Simulation summary

MACE-MPA-0 (machine-learned potential) run on Ca2ZrHfO6 [R3m] finished: energy relative to the P4/mmm structure = -51.93 meV/atom
r²SCAN run on tetragonal Sr2ZrTiO6 [No. 99] (remark: doubtful: it includes the strain energy of another functional's geometry) finished: energy relative to the P4/mmm structure = -1.04 meV/atom